Calculated properties

InAl6P6Sb in R3m
functional: PET-OMAD-S (machine-learned potential)
bulk modulus: 74 GPa

Ti3NbAlCo in Amm2
functional: PET-OMat-S (machine-learned potential)
volume: 15.7 Å³ per atom